First-principles data

With r2SCAN, we obtain for an additional C atom in a-Ta₅₀C₂₅N₂₅ (in one cell, at the most stable site, with nearby atoms C 1.46, Ta 2.14, Ta 2.28, Ta 2.39, Ta 2.46, Ta 2.47, Ta 2.68 Å away, without zero-point energy) (remark: not checked against measurements; a learned potential made the glass) a per-atom solution energy at the ground-state site, relative to diamond of -0.49 eV.

Calculations on an additional He atom in a-Ru₅₀Ta₅₀ (not ZPE-corrected, mean across cells) with PBEsol on rescaled r2SCAN geometries (remark: not checked against measurements; a site's energy may be too low, if the glass itself settled; a learned potential made the glass) yield an E_sol per atom at the most stable site, He gas reference of 2.64 eV.

With r2SCAN, we obtain for an additional S atom in a-TaN (not ZPE-corrected, mean across cells) (remark: not checked against measurements; the glass itself settled at a site, which makes this unsure; a most stable site has a host atom moved to another place, and a lower one may have been missed; a cell of the glass isn't fully settled; a learned potential made the glass) a solution energy E_sol at the lowest-energy site (per atom, referenced to triplet S₂ gas) of -1.79 eV.

With r2SCAN, we obtain for an additional Br atom in a-WN (not ZPE-corrected, mean across cells) (remark: not checked against measurements; a site's energy may be too low, if the glass itself settled; a most stable site has a host atom moved to another place, and a lower one may have been missed; the glass itself settled at a site, which makes this unsure; a learned potential made the glass) an energy change per atom on dissolving from Br₂ gas into the most stable site of 0.46 eV.

Calculations on an additional O atom in a-NbN (single-cell result, most stable binding site, local environment Nb 2.09, 2.17, 2.19, 2.26, 2.35 Å, without zero-point energy) with RPBE on rescaled r2SCAN geometries (remark: not checked against measurements; a cell of the glass isn't fully settled; a learned potential made the glass) yield a solution energy E_sol at the lowest-energy site (per atom, referenced to triplet O₂ gas) of -3.38 eV.

Calculations on an extra O atom in amorphous W2C (mean over cells, without zero-point energy) with RPBE on rescaled r2SCAN geometries (remark: not checked against measurements; a most stable site has a host atom moved to another place, and a lower one may have been missed; a learned potential made the glass) yield a solution energy E_sol at the lowest-energy site (per atom, referenced to triplet O₂ gas) of -1.89 eV.

With r2SCAN, we obtain for an additional Ar atom in a-Ta₄N₅ (in one cell, at the most stable site, with nearby atoms Ta 2.57, N 2.67, N 2.90, N 2.92, N 2.93, Ta 2.94, Ta 3.15, Ta 3.21, Ta 3.23 Å away, without zero-point energy) (remark: not checked against measurements; a most stable site has a host atom moved to another place, and a lower one may have been missed; a learned potential made the glass) an E_sol per atom at the most stable site, Ar gas reference of 2.45 eV.

Calculations on an additional F atom in a-Ta₅₀N₃₂O₁₈ (single cell, most stable site, neighbours Ta 2.05, Ta 2.08, O 2.69 Å, no ZPE) with r2SCAN (remark: not checked against measurements; a site's energy may be too low, if the glass itself settled; a cell of the glass isn't fully settled; a most stable site has a host atom moved to another place, and a lower one may have been missed; a learned potential made the glass) yield an energy change per atom on dissolving from F₂ gas into the most stable site of -4.47 eV.

Calculations on an extra He atom in amorphous WSi2 (in one cell, at the most stable site, with nearby atoms Si 2.50, Si 2.50, Si 2.58, Si 2.59, Si 2.61, Si 2.62, Si 2.62, W 2.94, W 2.95, W 3.32, W 3.32, W 3.52 Å away, without zero-point energy) with r2SCAN (remark: not checked against measurements; a learned potential made the glass) yield an E_sol per atom at the most stable site, He gas reference of 1.27 eV.

With RPBE on rescaled r2SCAN geometries, we obtain for an extra F atom in amorphous Ru37Ta37N26 (in one cell, at the most stable site, with nearby atoms Ta 2.11, Ta 2.20, Ta 2.23, N 2.31, Ta 2.69 Å away, without zero-point energy) (remark: not checked against measurements; a learned potential made the glass) an energy change per atom on dissolving from F₂ gas into the most stable site of -2.06 eV.

With PBEsol on rescaled r2SCAN geometries, we obtain for an additional N atom in a-TaC (not ZPE-corrected, mean across cells) (remark: not checked against measurements; the glass itself settled at a site, which makes this unsure; a cell of the glass isn't fully settled; a most stable site has a host atom moved to another place, and a lower one may have been missed; a site's energy may be too low, if the glass itself settled; a learned potential made the glass) an energy change per atom on dissolving from N₂ gas into the most stable site of -2.07 eV.

Calculations on an additional Ar atom in a-Ti₃₇Al₂₇C₃₆ (in one cell, at the most stable site, with nearby atoms Al 2.72, Ti 2.78, Ti 2.90, C 2.94, Al 3.07, C 3.08, C 3.08, Ti 3.22, Ti 3.55 Å away, without zero-point energy) with PBEsol on rescaled r2SCAN geometries (remark: not checked against measurements; a site's energy may be too low, if the glass itself settled; a most stable site has a host atom moved to another place, and a lower one may have been missed; a learned potential made the glass) yield an E_sol per atom at the most stable site, Ar gas reference of 3.77 eV.